First-principles data

With r2SCAN on HSE06 geometries, we obtain for interstitial hafnium in monoclinic HfO2 (charge +1, spin 1/2, about C1 symmetry, nucleus: O with 5 Hf at 2.15 to 2.47 Å and 1 O at 2.43 Å, 2.47 Å from the atom with the most spin) (remark: in a test radical the isotropic part was over 25% off the all-electron value) an isotropic hyperfine interaction with the oxygen-17 nucleus of -15.0 MHz and an anisotropic part b of the ¹⁷O hyperfine interaction (A∥ = a_iso + 2b) of -1.41 MHz. With PBEsol on HSE06 geometries, we obtain for a pair made of a hydrogen interstitial defect and a gallium-for-silicon substitution in low quartz (SiO2) (charge -1, spin 1/2, about C1 symmetry, nucleus: O with 1 Si at 1.59 Å, 1 H at 1.66 Å and 1 Ga at 1.93 Å, 1.93 Å from the atom with the most spin) (remark: this charge is never the stable one) an isotropic hyperfine interaction with the oxygen-17 nucleus of -75.3 MHz, an anisotropic part b of the ¹⁷O hyperfine interaction (A∥ = a_iso + 2b) of -12.4 MHz and a Voronoi spin population of the atom of 0.085 electrons.